eta-Hf3N2 (space group R-3m, no. 166), (11-20)-oriented surface, 9.7 Å slab
functional: DFT-PBE
density of electronic states g(E) within roughly 0.2 eV on either side of the Fermi level: 0.501 states/eV per atom

ZrNb3C4 (space group R-3m), (11-20) surface, 4.8 Å film
functional: DFT-PBE
work function φ: 3.82 eV

CSiZr2 (space group Pmc2_1, no. 26), (010)-oriented surface, 10.1 Å slab
functional: DFT (r2SCAN)
density of electronic states g(E) within roughly 0.2 eV on either side of the Fermi level: 0.434 states/eV per atom

HfO8SiSnTi (space group I-4m2, no. 119)
functional: DFT-PBEsol
crystallographic density Dx: 6.136 g/cm³
nearest-neighbor distance averaged over all atoms: 1.819 Å
lattice parameter a: 6.491 Å
c-axis length: 6.436 Å
average distance d_avg from Hf to the 4 nearest atoms: 2.094 Å
average distance d_avg from Ti to the 4 nearest atoms: 1.922 Å

B2 CoTi, (110)-oriented surface, 16.9 Å slab
functional: DFT-PBE
remark: doubtful
magnetic moment: 0.26 μ_B/atom

α-Br3Ti, two-dimensional crystal, 1-layer
functional: DFT (LDA)
magnetic moment: 0.25 μ_B/atom

Al5Mo (space group P6_322, no. 182), (10-10)-oriented surface, 4.2 Å slab
functional: DFT-PBEsol
density of electronic states g(E) within roughly 0.2 eV on either side of the Fermi level: 0.670 states/eV per atom

HfN (space group P6_3/mmc, no. 194), (11-20)-oriented surface, 9.4 Å slab
functional: DFT (LDA)
density of states at the Fermi level: 0.621 states/eV per atom